Simulation summary

With DFT (r2SCAN), we obtain for Ti₂NbPd (space group P4/mmm, tetragonal) a density of states within about 0.4 eV of the Fermi energy of 0.943 states/eV per atom.
Calculations on a neutral vacant Pb site in Cs₂AgPbCl₆ (space group I4/m, tetragonal) (40-atom host supercell) with DFT (PBEsol) (remark: doubtful: the average over energy may be far from the value at the Fermi level itself, and can even change the other way) yield a density of states within about 0.4 eV of the Fermi energy of 0.195 states/eV per atom.
With hybrid DFT (HSE06), we obtain for a vanadium-on-Sn substitution in IrSn (space group P3̄m1, trigonal) (substitution level 1/18) a density of states within about 0.4 eV of the Fermi energy of 0.298 states/eV per atom.
With DFT (PBEsol), we obtain for a neutral vacant Au site (next to 3 As) in Ba₂Au₂SnAs (space group P6̄m2, hexagonal) (24-atom host supercell) a density of states within about 0.4 eV of the Fermi energy of 0.564 states/eV per atom.